{"compound": "monoclinic LaSbS2Br2", "space_group": "P21/c, #14", "method": "rev-vdW-DF2", "a-axis length [Å]": 8.781, "unit cell dimension b [Å]": 9.209, "c lattice constant [Å]": 17.123, "beta [°]": 104.49}